Task: estimate the RPBE result for the hcp Ru (101̄1)[12̄10] symmetrical tilt grain boundary containing W (1.52 solute atoms per nm²) (remark: the same calculation in r2SCAN missed its lab check).
Answer: E_seg at the most stable site (reference: most stable site in bulk Ru, negative = bound) -0.19 eV